Computed values

LiYOS [P4/nmm] was studied in r2SCAN (remark: doubtful), where its directionally averaged hole effective mass (harmonic mean) equals 0.717 mₑ. Within WC, SrAg2Se2 [P-3m1] is found to have a directionally averaged hole effective mass (harmonic mean) of 0.160 mₑ. Within r2SCAN, ordered GaP0.8Sb0.2 [Cm] (remark: doubtful) is found to have a directionally averaged hole effective mass (harmonic mean) of 0.210 mₑ. Ga4AlAs2N3 [P1] was studied in PBEsol (remark: doubtful), where its directionally averaged hole effective mass (harmonic mean) equals 1.480 mₑ.